First-principles data

compound & symmetry & theory & result \\
\hline
K$_{3}$Y$_{3}$PuS$_{8}$ & R$\bar{3}$m & r2SCAN+rVV10 & valence-band hole effective mass within the ab plane 1.5 m₀; hole effective mass along [001] 9.9 m₀ \\
Ba$_{6}$AmCl$_{2}$F$_{12}$ & P$\bar{6}$ & HSE06 & computed minimum direct band gap 2.69 eV \\
SmZn$_{3}$ & Pnma & r2SCAN & ω$_{p}$ 3.42 eV; RMS Fermi velocity 4.21 ×10⁵ m/s; ρλ 18.7 ×10⁻¹⁶ Ω m²; minimum plasma frequency 3.27 eV; max. plasma freq. 3.54 eV; resistivity scaling figure of merit ρλ for the best axis 16.7 ×10⁻¹⁶ Ω m² \\
Na$_{5}$W$_{14}$O$_{44}$ & P$\bar{1}$ & r2SCAN+U & D(E$_{F}$) 0.047 per eV per atom \\
TlNbTeO6 & Ima2 & r2SCAN & hole effective mass along [001] 1.5 m₀; hole effective mass along the b axis 4.9 m₀; hole mass along the a-axis 8.7 m₀ \\
Sc$_{3}$NiGa$_{3}$Sn$_{2}$ & P$\bar{6}$2m & r2SCAN & volume-normalised absorption cross-section of a small spherical particle in water over 400–700 nm 10 μm²/μm³; volume-normalised absorption cross-section of a small spherical particle in water over 700–1350 nm 4.2 μm²/μm³ \\
MgVRh$_{4}$Ga$_{2}$ & P4/mmm & r2SCAN & ρ$_{calc}$ 9.45 g/cm³ \\
Cs$_{2}$KGdF$_{6}$ & I4/m & r2SCAN & average QTAIM atomic volume of Cs 36.8 Å^3; average QTAIM atomic volume of K 18.7 Å^3; average QTAIM atomic volume of Gd 14.4 Å^3; average QTAIM atomic volume of F 17.9 Å^3 \\
NaTlF$_{2}$ & P4/nmm & r2SCAN+rVV10 shifted to the HSE06 gap & long-wavelength limit of the optical refractive index n$_{∞}$ 1.89; optical dielectric constant 3.57; n(589 nm) 1.97; static electronic birefringence 0.071; birefringence (λ = 589 nm) 0.092; V$_{d}$ 15 \\
Mg4Rh2Bi5 & P2/m & r2SCAN & volume-normalised absorption cross-section of a small spherical particle in water over 400–700 nm 17 μm²/μm³; volume-normalised absorption cross-section of a small spherical particle in water over 700–1350 nm 3.3 μm²/μm³ \\
La2MgRh4P3 & P-4m2 & r2SCAN & D(E$_{F}$) 0.43 per eV per atom \\
C$_{10}$H$_{12}$MoO$_{2}$S$_{4}$ & P$\bar{1}$ & HSE06 & computed minimum direct band gap 1.74 eV; computed SOC-corrected band gap 1.74 eV \\
Pb$_{8}$MnSi$_{6}$O$_{21}$ & R$\bar{3}$c & r2SCAN+U shifted to the HSE06 gap & refractive index perpendicular to the c axis at 589 nm 2.04; refractive index for 589 nm light polarised parallel to the c-axis 2.02 \\
YMgAu & P$\bar{6}$2m & r2SCAN & (ρλ)_max (worst transport axis) 24.7 ×10⁻¹⁶ Ω m² \\
Li$_{3}$PaI$_{7}$ & Cm & r2SCAN+rVV10 & formation energy from the elements -1.20 eV/atom \\
SrNi$_{2}$Cu$_{3}$ & Cmcm & r2SCAN & volume-normalised absorption cross-section of a small spherical particle in water over 400–700 nm 19 μm²/μm³; volume-normalised absorption cross-section of a small spherical particle in water over 700–1350 nm 5.4 μm²/μm³ \\
Ba$_{2}$Pd$_{6}$BSb & R$\bar{3}$m & r2SCAN & Re ε$_{r}$ at 633 nm wavelength -0.23; imaginary dielectric function ε$_{2}$(633 nm) 18 \\
La$_{3}$Rh$_{2}$Ir$_{7}$ & R$\bar{3}$m & r2SCAN & volume-normalised absorption cross-section of a small spherical particle in water over 400–700 nm 11 μm²/μm³; volume-normalised absorption cross-section of a small spherical particle in water over 700–1350 nm 3.1 μm²/μm³ \\
Mg2NiIr3Sn4 & P-4m2 & r2SCAN & interband contribution to ε$_{2}$ at 0.5 eV 63; interband contribution to ε$_{2}$ at 0.75 eV 43; interband contribution to ε$_{2}$ at 1 eV 35; interband contribution to ε$_{2}$ at 1.25 eV 30; interband contribution to ε$_{2}$ at 1.5 eV 26; interband contribution to ε$_{2}$ at 2 eV 20 \\
InBi & P63mc & r2SCAN+rVV10 & average net Bader charge per In atom 0.43 e; average net Bader charge per Bi atom -0.43 e \\
BaNd$_{2}$CuO$_{5}$ & P4/mbm & r2SCAN+U & shortest Cu–O bond length 1.93 Å; shortest Nd–O bond length 2.34 Å; shortest Ba–O bond length 2.92 Å \\
PdPtZn$_{3}$ & Cmcm & r2SCAN & average interband dielectric loss factor ε″ over the 800–2500 nm band 27 \\
In$_{2}$GaTe$_{4}$ & I$\bar{4}$2m & r2SCAN+rVV10 & volume-normalised absorption cross-section of a small spherical particle in water over 400–700 nm 6.7 μm²/μm³; volume-normalised absorption cross-section of a small spherical particle in water over 700–1350 nm 5.8 μm²/μm³ \\
NiMn2O4 & Imma & HSE06 & computed E$_{gap}$ 1.35 eV \\